DFT results

| formula | space group | case | theory | remark | result |
|---|---|---|---|---|---|
| Ru | P63/mmc | Rh migration by the vacancy mechanism, on Ru's site, paired with a vacancy of Ru | r2SCAN meta-GGA | - | q_Bader(Rh) at the transition state -0.23 e; μ(Rh) at the transition state 0 Bohr magnetons; relaxation volume at the saddle point -1.2 Å³; shortest Rh–Ru separation in the transition-state geometry 2.64 Å |
| initially bare tetragonal SrTiO3(001), TiO2-ended, after replacing 2.5 O per nm² by S | - | 1.21 nm² cell | r2SCAN+rVV10 | a rebuilt layer, which a real surface needn't reach | mean net Bader charge before modification, lifted surface Sr atoms bonded to 2 added S atoms 1.62 e; mean Bader charge of lifted surface Sr bonded to 2 S from the added atoms, after modification 1.61 e |
| an O vacancy near the interface of monoclinic ZrO2(001) on amorphous SiO2 | - | 2.6 Å into the monoclinic ZrO2 from interface 2, at a site bonded to 4 Zr | HSE06 hybrid DFT | one site in one model; this method missed its lab check | (+1/0) charge transition level above the a-SiO2 VBM 4.57 eV; trap level (+1/0) below EC of a-SiO2 2.90 eV |
| AlF3 on aluminum-terminated D0₂₃-structured ZrAl3(110) | - | - | rev-vdW-DF2 | this method missed its lab check | adsorbate binding energy (negative = attractive) -2.29 eV; energy of formation from Al(s), HF(g) and H2(g) -6.01 eV |
| dissociation of adsorbed HCOOH into adsorbed COOH and H on CH2CHCH2-precovered Ir(111) (2.9 CH2CHCH2 per nm²) | - | 1.03 nm² cell | r2SCAN+rVV10//rev-vdW-DF2 | the same calculation in rev-vdW-DF2 missed its lab check on clean surfaces' barriers | activation barrier relative to the adsorbed reactant 0.70 eV; reverse activation barrier from the separately adsorbed products 1.72 eV; transition-state destabilization relative to the clean surface, both energies referenced to the gas (positive = less stable) 0.15 eV |
| amorphous Si3N4 with 4.3 NH2 and 4.3 NH per nm² | - | etch step (*N)3Si(NH2) + HF(g) + HF(g) → (*N)3SiF + HF(g) + NH3(g) (HF replacing NH2, with a second HF as the proton's relay), at a site where one Si atom starts bonded to N at 1.73, N at 1.73, N at 1.79, N at 1.79 Å, 1.16 nm² cell | r2SCAN+rVV10 | one patch of a glass that a learned potential made; one site of one small amorphous model; the saddle covers only a later part of the step; the surface is metastable, as it has a lower form | ZPE correction to the activation energy from the adsorbed state 0.01 eV; ZPE correction to the transition-state energy (vs. separated reactants) 0.20 eV |
| amorphous oxide with a metal composition of In:Ga:Zn = 3:1:2 | - | Zn atom (bonded to 4 O; 2.95 Å from the defect) at an O vacancy (charge +2; the missing O was bonded to 2 In and 1 Zn; nearest metals Zn at 2.2 Å, In at 2.6 Å, In at 2.6 Å, Zn at 2.9 Å and In at 3.1 Å) | r2SCAN meta-GGA | such values missed their lab check; a learned potential made the glass | ⁶⁷Zn NQCC (C_Q) 19.9 MHz; ηQ 0.32 |
| fluorite CaF2 | - | Cu_{i} center, in the lowest form on its migration path | HSE06 hybrid DFT | a rival form or path lies close; the supercell may bias an open shell's anisotropy; not checked against measurements | min eig(Pij), elastic dipole tensor, q = +2, EF − E_VBM = 0 (positive for expansion) 8.6 eV; elastic dipole P_mid (intermediate eigenvalue, positive for outward expansion of the crystal), charge +2, EF = VBM 11.0 eV; most positive principal value of the elastic dipole tensor for charge state +2, Fermi level pinned at the VBM (positive for an expansive defect) 13.6 eV |
| 2H-MoSe2 (P63/mmc) with Cl on 1% of the Se sites (3.2×10²⁰ cm⁻³) | - | bulk layered crystal, periodic array of neutral dopants, at the undoped r2SCAN+rVV10 lattice, site symmetry 3m, no spin-orbit coupling | TASK on r2SCAN+rVV10 geometries | not checked against measurements; another form is close in energy, and other methods may prefer it; its carriers are neither clearly free nor bound | magnetic moment per dopant atom 0.95 Bohr magnetons; spin magnetic moment at the Cl site 0.03 Bohr magnetons; contribution of Cl's neighbours to the magnetic moment 0.90 Bohr magnetons |
| amorphous SiO2 with one OH group to six Si (modelled as Si36O75H6) | - | reaction Si-O + H2S → Si-SH + H-O of one molecule with one Si-O bond, at one 1.63 Å bond picked for a low transition state, with the attacked Si bonded to 4 O, and the leaving O to 2 Si at an angle of 136° to the bond | rev-vdW-DF2 on r2SCAN+rVV10 geometries | the same calculation in r2SCAN+rVV10 missed its lab check on reaction energies; the glass is a bond-switching model | ΔrE relative to the infinitely separated molecule and glass, negative if exoergic 0.49 eV |
| amorphous InZnO_x (In/Zn = 1/2) | - | Zn atom (bonded to 3 O; to 4 O without the defect; 1.71 Å from the defect) at an O vacancy (charge 0; the missing O was bonded to 2 In and 2 Zn; nearest metals Zn at 1.7 Å, In at 2.1 Å, In at 2.1 Å, Zn at 2.7 Å and Zn at 3.3 Å) | r2SCAN meta-GGA | not checked against measurements; a learned potential made the glass; it may ionize in a larger cell; with the core hole its sign may differ | initial-state Zn 1s core-level binding energy shift relative to the Zn average in the defect-free film 0.69 eV; ΔEB(Zn 1s, initial state) with respect to the same site in the defect-free cell 0.63 eV |
| beta-SiC | - | Al_{Si}–V_{C}, 3C polytype, charge 0, spin 1/2, about Cs symmetry | DD-PBE0 on HSE06 geometries | - | total spin-up minus spin-down population of the Al atoms 0.03 electrons; total spin-up minus spin-down population of the C atoms 0.28 electrons; total spin-up minus spin-down population of the Si atoms 0.69 electrons |